| Formula | Space group | Method | Result |
|---|---|---|---|
| trigonal W(N3)6 | P-3 | r²SCAN+rVV10 | depth of the self-trapped hole's level 1.06 eV; hole self-trapping energy 0.48 eV |
| orthorhombic Cd2Zn4(NH2)3F9 | Cmc2_1 | r²SCAN | depth of the self-trapped hole's level 2.41 eV; hole self-trapping energy 1.01 eV |
| triclinic (NH4)3NaSn4F12 | P1 | r²SCAN+rVV10 | depth of the self-trapped hole's level 3.16 eV; hole self-trapping energy 1.46 eV |
| triclinic C6H12P6O2N8Cl6 | P-1 | r²SCAN+rVV10 | depth of the self-trapped hole's level 1.45 eV; hole self-trapping energy 0.46 eV |
| monoclinic MgAs2O6 | C2/c | r²SCAN | depth of the self-trapped hole's level 2.17 eV; hole self-trapping energy 0.90 eV; depth of the level of a hole self-trapped on O 2.17 eV |
| monoclinic K4P2O6·4H2O | Cc | r²SCAN | depth of the self-trapped hole's level 2.78 eV; hole self-trapping energy 1.23 eV |
| rhombohedral K4Li3Tl2Ga3F18 | R-3m | r²SCAN | depth of the self-trapped hole's level 3.04 eV; hole self-trapping energy 1.25 eV |
| triclinic In4Sn3O12 | P-1 | r²SCAN | depth of the self-trapped hole's level 1.48 eV; hole self-trapping energy 0.52 eV |
| orthorhombic C5H6O2N2 | Ibam | r²SCAN+rVV10 | depth of the self-trapped hole's level 0.67 eV; hole self-trapping energy 0.26 eV |
| monoclinic Cs8(SH)4(SeH)3F | Pm | r²SCAN+rVV10 | depth of the self-trapped hole's level 2.14 eV; hole self-trapping energy 0.87 eV |
| orthorhombic HfTiO4 | P2_12_12 | r²SCAN | depth of the self-trapped hole's level 1.75 eV; hole self-trapping energy 0.58 eV |
| orthorhombic Rb2BrClF8 | Immm | r²SCAN | depth of the self-trapped hole's level 3.13 eV; hole self-trapping energy 1.19 eV |
| BaI2 | Fm-3m | r²SCAN | depth of the self-trapped hole's level 1.89 eV; hole self-trapping energy 0.44 eV |
| triclinic Al8O7Cl8 | P-1 | r²SCAN+rVV10 | depth of the self-trapped hole's level 1.80 eV; hole self-trapping energy 0.86 eV |
| ferroelectric orthorhombic ZrO2 | - | r²SCAN | depth of the self-trapped hole's level 1.51 eV; hole self-trapping energy 0.52 eV; depth of the level of a hole self-trapped on O 1.51 eV |
| orthorhombic Li2Ga2TiGeO8 | P222_1 | r²SCAN | depth of the self-trapped hole's level 1.95 eV; hole self-trapping energy 0.77 eV |
| monoclinic Sr2Si3O8 | P2_1 | r²SCAN | depth of the self-trapped hole's level 2.86 eV; hole self-trapping energy 1.29 eV; depth of the level of a hole self-trapped on O 2.86 eV |
| monoclinic K5LiIn2NHS5 | Cc | r²SCAN+rVV10 | depth of the self-trapped hole's level 1.57 eV; hole self-trapping energy 0.75 eV |
| Na5NdO4 | Immm | r²SCAN | depth of the self-trapped hole's level 1.77 eV; hole self-trapping energy 0.67 eV |
| triclinic Na2Si25C24H15I | P1 | r²SCAN+rVV10 | depth of the self-trapped hole's level 1.64 eV; hole self-trapping energy 0.81 eV |
| CaAl2ThO6 | Pmma | r²SCAN | depth of the self-trapped hole's level 1.25 eV; hole self-trapping energy 0.39 eV |
| orthorhombic NaAgAl2F8 | Amm2 | r²SCAN | depth of the self-trapped hole's level 3.20 eV; hole self-trapping energy 1.44 eV |
| monoclinic Na3ErI6 | C2 | r²SCAN+rVV10 | depth of the self-trapped hole's level 1.58 eV; hole self-trapping energy 0.39 eV |
| monoclinic Zn3V2O8 | P2_1/c | r²SCAN | depth of the self-trapped hole's level 1.68 eV; hole self-trapping energy 0.52 eV |